Calculated properties

cubic Ga17 Ru7 Zr6 [Fm-3m] | r2SCAN | density ρ: 8.55 g cm⁻³ | energy above the convex hull of competing phases: -7 meV/atom | N(E_F): 0.31 per eV per atom
orthorhombic Al1 V4 W3 [Pmmm] | r2SCAN | density ρ: 11.29 g cm⁻³ | energy above the convex hull of competing phases: 51 meV/atom | cohesive energy E_c: 5.91 eV atom⁻¹ | N(E_F): 0.62 per eV per atom
RbLaAg2Sb2 [P-3m1] | r2SCAN+rVV10 | density ρ: 6.25 g cm⁻³ | energy above the convex hull of competing phases: -14 meV/atom | cohesive energy E_c: 3.53 eV atom⁻¹
tetragonal Ba2 O4 Ta1 [I4/mmm], no spin | r2SCAN | density ρ: 7.69 g cm⁻³ | cohesive energy E_c: 6.37 eV atom⁻¹ | N(E_F): 0.288 per eV per atom
orthorhombic Bi3 Cl4 O4 Sm1 [Pmm2] | HSE06 | density ρ: 6.89 g cm⁻³ | energy above the convex hull of competing phases: -14 meV/atom
orthorhombic As1 Cd1 P1 [I212121] | r2SCAN | density ρ: 5.06 g cm⁻³ | energy above the convex hull of competing phases: 30 meV/atom | cohesive energy E_c: 2.59 eV atom⁻¹
cubic Co3 Mn1 [Pm-3m] | r2SCAN | density ρ: 8.21 g cm⁻³ | energy above the convex hull of competing phases: 141 meV/atom | cohesive energy E_c: 4.32 eV atom⁻¹ | N(E_F): 0.82 per eV per atom
monoclinic O8 P2 Rb1 Ta1 [C2/m] | r2SCAN | density ρ: 3.98 g cm⁻³ | energy above the convex hull of competing phases: -17 meV/atom | cohesive energy E_c: 5.86 eV atom⁻¹